[transition-state theory on optB88-vdW//r2SCAN+rVV10 (no better than guessing on published processes)] clean Pt(111) vs. amorphous SiO2 with 4.1 OH/nm², initial uptake of (2,4-dimethylpentadienyl)(ethylcyclopentadienyl)ruthenium with no inhibitor, precursor pressure of 10 Pa (remark: r2SCAN+rVV10 missed its lab check on sticking probabilities; first steps on ideal surfaces, not a film's selectivity; one patch of a glass that a learned potential made; the limits are for a further step that takes 1 s or no time; the slab has a lower form; this approach missed its lab check on selectivity; uptake on Pt(111) may be too high; uptake on SiO2 is rough): log10 uptake-rate ratio, Pt(111) over SiO2, at 150 °C (lower bound) = 0.0, upper end of the range of log10(rate on Pt(111) / rate on SiO2) for uptake at 150 °C = 4.3